DFT results

- bare W(110) vs. amorphous Si3N4 (4.3 nm⁻² NH2, 4.3 nm⁻² NH), initial uptake of SiH3(NSi2H6) with no inhibitor, partial pressure of the precursor: 10 Pa: transition-state theory on r²SCAN+rVV10 (no better than guessing on published processes) (remark: this method missed its lab check on sticking probabilities; first steps on ideal surfaces, not a film's selectivity; one patch of a glass that a learned potential made; the slab has a lower form; this approach missed its lab check on selectivity; uptake on Si3N4 may be too low; uptake on W(110) may be too high) log10 of the uptake rate on W(110) over that on Si3N4 (150 °C) 9.0, log10 of the uptake rate on W(110) over that on Si3N4 (250 °C) 8.3, log10 of the uptake rate on W(110) over that on Si3N4 (350 °C) 7.8